Calculated properties

Within r²SCAN, an O atom (bonded to 1 In, 1 Ga and 2 Zn; 3.96 Å from the defect) at an O vacancy holding one H (charge +1; as H on metal; the missing O was bonded to 1 In, 1 Ga and 2 Zn; nearest metals Zn at 2.1 Å, Ga at 2.1 Å, In at 2.1 Å, Zn at 2.3 Å and Zn at 3.3 Å) in InGaZnO$_{4}$ with an amorphous structure (remark: such values missed their lab check; a learned potential made the glass) is found to have a ¹⁷O NMR quadrupolar coupling parameter C_Q of -2.41 MHz and a quadrupolar asymmetry parameter η$_{Q}$ of 0.76.